Calculated properties

* IMgN3Zr2 in P4/mmm, tetragonal: r²SCAN bulk modulus 112 GPa
* CSi in P3m1, trigonal: GGA-PBE bulk modulus 213 GPa; vs experimental value: CSi (phase not stated): bulk modulus = 227 GPa
* Al2O6RuSc in R3, rhombohedral: PET-OMat-S (machine-learned potential) bulk modulus 194 GPa
* rock-salt CTa: WC bulk modulus 348 GPa; vs experimental value: bulk modulus = 330 GPa (298 K, isothermal)